Computed values

| crystal | system | functional | remark | shortest Zn-Zn distance within the cluster [Å] | shortest distance to a surface H atom [Å] | net Bader charge on the cluster [e] | net Hirshfeld spin moment on the cluster [μB] | adhesion energy against the free cluster frozen in this shape (positive if bound) [eV] |
|---|---|---|---|---|---|---|---|---|
| Zn_3 supported on CH3-passivated Si(111), every top-layer Si atom capped by a single CH3 | lowest in energy among the flat-lying isomers | r²SCAN+rVV10 | may include a change of the surface itself | 2.69 | 2.93 | 0.04 | 0.0 | 0.41 |